When Ti5TaFe6 [Cmmm] is calculated with DFT (r2SCAN), the Bader volume averaged over Ti sites is 9.7 Å^3, the Bader volume averaged over Ta sites is 14.6 Å^3 and the Bader volume averaged over Fe sites is 15.8 Å^3.
When ordered Rb₀.₅K₀.₅SrBi [P4mm] is calculated with r²SCAN+rVV10, the distance between the nearest strontium and bismuth atoms is 3.36 Å, the distance between the nearest potassium and bismuth atoms is 3.56 Å and the distance between the nearest rubidium and bismuth atoms is 3.62 Å.
When FrBi(SeO₄)₂ [R3̄] is calculated with DFT (r2SCAN), the n(O 2p) per atom summed over filled states is 4.9 and the occupied O 2p band centre relative to the VBM is -2.39 eV.
We ran r²SCAN+U+rVV10 on Li2CaMnCl8 [P-1] and found that its DOS effective mass m_d* of the conduction band is 1.9 m0, its effective density of states in the conduction band at room temperature is 6.8e+19 per cm³, its energy difference from the first conduction band to the next with the same spin is 0.45 eV, its energy distance to the bottom of the conduction band of opposite spin is 2.04 eV, its hole effective mass m_h* is 4.6 m0 and its effective hole mass for density of states calculations is 4.8 m0.
We ran DFT (r2SCAN) on Mn₃Co₃Si₂ [R3m] and found that its CIELAB lightness is 76, its color coordinate a* is -4, its b* (CIELAB color) is 4 and its chroma (C*_ab) is 5.
We ran DFT (r2SCAN) on Ge3Ir2Te3 [R-3] and found that its n(Ge 4s) per atom summed over filled states is 1.6, its occupied Ge 4s band centre relative to the VBM is -8.49 eV, its n(Ge 4p) per atom summed over filled states is 2.5, its occupied Ge 4p band centre relative to the VBM is -3.52 eV, its n(Ir 5d) per atom summed over filled states is 8.0 and its occupied Ir 5d band centre relative to the VBM is -3.20 eV.
When Y₂Cu₄ZnGe₃ [P4̄m2] is calculated with DFT (r2SCAN), the ε′(633 nm) is -0.04 and the imaginary part of the dielectric constant at a wavelength of 633 nm is 12.
When K4NaU3O12 [Im-3m] is calculated with DFT (r2SCAN), the total spin magnetic moment with spin-orbit coupling is 0.00 μB per formula unit.
When Sr₂VF₇ [P2₁/c] is calculated with r²SCAN+U shifted to the HSE06 gap, the principal refractive index at 589 nm (axis inclined 38° to c) is 1.54, the refractive index at 589 nm for light polarized along b is 1.54 and the index of refraction at 589 nm along a principal axis tilted 38° from a is 1.55.
When Cu₆NiGeS₈ [F4̄3m] is calculated with DFT (r2SCAN), the plasma energy is 2.63 eV, the rms Fermi velocity ⟨v_F²⟩^(1/2) is 2.58 ×10⁵ m/s, the ρ_0λ product is 20.1 ×10⁻¹⁶ Ω m² and the charge-current spin polarization P_j is 25 %.
We ran DFT (r2SCAN) on Tm6BiO12 [R-3] and found that its ΔH_f is -3.3 eV per atom.
When Sr₂Au₃ [Cmcm] is calculated with DFT (r2SCAN), the n(Au 5d) per atom summed over filled states is 9.8 and the normalized first moment of the occupied Au 5d projected density of states about E_F is -4.51 eV.
When ScV₂B₆ [P6/mmm] is calculated with DFT (r2SCAN), the logarithmic derivative of the magnetic moment with respect to volume is 6.66 and the hydrostatic bulk modulus is 211 GPa.
When CuAuTe₂ [C2/m] is calculated with r²SCAN+rVV10, the product of resistivity and electron mean free path along the least favourable axis is 59.9 ×10⁻¹⁶ Ω m².
When Pt₅SiSb [P4/mmm] is calculated with DFT (r2SCAN) (remark: metallic, and in good metals electrons carry most of the heat), the B/G ratio is 8.26, the longitudinal speed of sound is 3.84 km/s, the transverse speed of sound is 1.24 km/s, the Debye sound velocity v_D is 1.41 km/s, the θ_D is 166 K and the κ_ph,min is 0.55 W/(m·K).
We ran DFT (r2SCAN) on ordered Mg₀.₅Zn₀.₅Ga₂ [Pmmm] and found that its average partial charge on magnesium by Bader partitioning is 1.53 e, its average partial charge on zinc by Bader partitioning is 0.05 e and its average partial charge on gallium by Bader partitioning is -0.40 e.
When NdMnSbO [P4/nmm] is calculated with DFT (r2SCAN), the average partial charge on neodymium by Bader partitioning is 2.07 e, the average partial charge on manganese by Bader partitioning is 0.63 e, the average partial charge on antimony by Bader partitioning is -1.29 e and the average partial charge on oxygen by Bader partitioning is -1.40 e.
We ran r²SCAN+rVV10 on C₁₉H₁₆N₂O₂S [P1̄] and found that its n(C 2p) per atom summed over filled states is 2.7, its occupied C 2p band centre relative to the VBM is -5.78 eV, its n(H 1s) per atom summed over filled states is 0.7, its occupied H 1s band centre relative to the VBM is -6.40 eV, its n(O 2p) per atom summed over filled states is 4.3 and its occupied O 2p band centre relative to the VBM is -5.17 eV.
When SrHfTaIr₂ [I4̄m2] is calculated with DFT (r2SCAN), the cell volume per atom is 22 Å³ per atom.
When ThNi₂P₂ [Pnma] is calculated with DFT (r2SCAN), the product of resistivity and electron mean free path along the least favourable axis is 31.9 ×10⁻¹⁶ Ω m².
When K₂SiH₂F₄ [C2/m] is calculated with DFT (r2SCAN), the electron m* at 8° relative to the a axis is 0.92 m0, the effective mass of electrons along the crystallographic b axis is 1.1 m0 and the electron effective mass at 8° from the normal to the ab plane is 6.5 m0.
When C₁₄H₁₀O₂ [P1̄] is calculated with hybrid DFT (HSE06), the theoretical band gap is 2.8 eV.
When Np2Se [P-3m1] is calculated with DFT (r2SCAN), the shortest Np–Np distance is 2.46 Å and the distance between the nearest neptunium and selenium atoms is 2.90 Å.
When BaCaGeO₄ [P2₁/m] is calculated with DFT (r2SCAN), the n(Ba 5p) per atom summed over filled states is 5.9, the occupied Ba 5p band centre relative to the VBM is -10.51 eV, the n(Ge 4s) per atom summed over filled states is 0.5, the occupied Ge 4s band centre relative to the VBM is -5.91 eV, the n(Ge 4p) per atom summed over filled states is 1.0 and the occupied Ge 4p band centre relative to the VBM is -3.21 eV.